First-principles data

- fcc Pt: DFT-r2SCAN density of states within about 0.2 eV of the Fermi level 1.753 states/eV per atom, mean Fermi velocity 4.271 10⁵ m/s, shear modulus (Hill average) 53.36 GPa, Young's modulus (Hill average) 150.3 GPa, elastic constant C11 332.9 GPa, elastic constant C12 244.7 GPa [experimental value: shear modulus 61.2 GPa (fcc), Young's modulus 171 GPa (fcc, 293 K, static), C11 347 GPa (fcc), C12 251 GPa (cubic, single crystal, 298 K)]
- W$_{2}$NbTa (F$\bar{4}$3m, #216), at 6 gigapascals: PET-OMAD-S (machine-learned potential) lowest optical phonon at the zone centre (negative if imaginary) 153.3 cm⁻¹